First-principles data

Nb$_5$IrRh$_4$ intermetallic in P4/mmm, (110) surface, 6.0 Å slab by SevenNet-0 (machine-learned potential) => surface formation energy 1.90 J/m^2